Computed values

## densified vitreous SiO$_2$, reaction Si-O + H2 → Si-H + H-O of one molecule with one Si-O bond, attack on Si bonded to 4 O, cleaving one typical 1.62 Å bond to O that bridges 2 Si at 137°
r²SCAN+rVV10 results
remark: barely checked against measurements; the glass is a bond-switching model; probably about 0.2 eV too low, to judge by coupled cluster on molecules
TS energy (relative to the isolated molecule and bare glass): 2.73 eV
energy barrier relative to the most stable pre-reaction complex at the bond: 2.34 eV